- HgHf2Ti (P4/mmm): r2SCAN lowest optical phonon at the zone centre (negative if imaginary) 73.00 cm⁻¹
- Mg1 Rh1 Ru1 Si1 (F-43m): PBEsol lowest optical phonon at the zone centre (negative if imaginary) 207.2 cm⁻¹, electron-phonon coupling constant λ 0.132, electrons' mean free path at 300 K 31.50 nm
- Ge2 Rh1 (Fm-3m): PBEsol lowest optical phonon at the zone centre (negative if imaginary) 167.8 cm⁻¹
- tungsten monohydride (P6_3/mmc), under biaxial strain of -4.5% in the (0001) plane, other dimensions fixed: MACE-MPA-0 (machine-learned potential) lowest optical phonon at the zone centre (negative if imaginary) 121.6 cm⁻¹
- NiAs-type niobium monosulfide (P6_3/mmc): HSEsol lowest optical phonon at the zone centre (negative if imaginary) 157.9 cm⁻¹
- tantalum monosulfide (R-3m): PBEsol lowest optical phonon at the zone centre (negative if imaginary) 130.2 cm⁻¹
- Y3SeP2 (Immm): PBEsol lowest optical phonon at the zone centre (negative if imaginary) 105.4 cm⁻¹
- zinc silicate-III, sheared by +1.5% between the [001] and [010] axes: rigid-ion Morse (force field) lowest optical phonon at the zone centre (negative if imaginary) 70.12 cm⁻¹
- Al1 B3 P4 (R3m): r2SCAN lowest optical phonon at the zone centre (negative if imaginary) 112.3 cm⁻¹
- Ba2 Cr1 O6 Sb1 (Fm-3m), (111) in-plane biaxial strain of -0.75%: PBE0 lowest optical phonon at the zone centre (negative if imaginary) 131.7 cm⁻¹
- ordered Ge2.5Si0.5N4 (R-3m): PET-MAD-S 1.6 (machine-learned potential) lowest optical phonon at the zone centre (negative if imaginary) 156.0 cm⁻¹, mean lattice thermal conductivity at 300 K 45.38 W/(m K), lattice thermal conductivity across the c axis at 300 K 43.03 W/(m K), lattice thermal conductivity along the c axis at 300 K 50.07 W/(m K), mean lattice thermal conductivity at 300 K with a single isotope of each element 49.05 W/(m K)
- Sr2Ir2AlSi (P4mm), -4.5% biaxial strain in the (001) plane: PBEsol lowest optical phonon at the zone centre (negative if imaginary) 100.0 cm⁻¹